First-principles data

Within HLE17, rhombohedral Zn<sub>3</sub>BeSTe<sub>3</sub> in No. 160 is found to have a mean electron effective mass of 0.25 m_e.
trigonal Zn<sub>3</sub>SnSe<sub>3</sub>Te in No. 156 was studied in HSE06 hybrid DFT, where its mean electron effective mass equals 0.81 m_e.
orthorhombic InCs<sub>3</sub>P<sub>2</sub> in No. 72 was studied in HLE17, where its mean electron effective mass equals 0.31 m_e.
rhombohedral Na<sub>3</sub>K<sub>3</sub>SbAs<sub>2</sub>H<sub>3</sub> in No. 146 was studied in r2SCAN+D3(BJ)-ATM, where its mean electron effective mass equals 0.26 m_e.
trigonal In<sub>3</sub>AlO<sub>4</sub>F<sub>4</sub> in No. 156 was studied in DFT-LDA, where its mean electron effective mass equals 0.31 m_e.
Within DFT (PBEsol), Li2RbPS4 in I-42m, #121 is found to have a mean electron effective mass of 0.60 m_e.
Within DFT (PBEsol), monoclinic HgNa<sub>2</sub>Cl<sub>2</sub>Br<sub>2</sub> in No. 5 is found to have a mean electron effective mass of 0.39 m_e.
Within r2SCAN meta-GGA, monoclinic In<sub>2</sub>Na<sub>2</sub>OSe<sub>3</sub> in No. 5 is found to have a mean electron effective mass of 0.24 m_e.
rhombohedral ordered AlP<sub>0.25</sub>As<sub>0.75</sub> in No. 160 was studied in DFT (PBEsol), where its mean electron effective mass equals 0.32 m_e.
monoclinic AuKRbSb in No. 11 was studied in DFT (PBEsol), where its mean electron effective mass equals 0.32 m_e.
Within N12, tetragonal Cd<sub>4</sub>SSe<sub>2</sub>Te in No. 121 is found to have a mean electron effective mass of 0.07 m_e.
orthorhombic TaBa<sub>2</sub>ScO<sub>6</sub> in No. 38 was studied in DFT (PBEsol) (remark: doubtful), where its mean electron effective mass equals 0.48 m_e.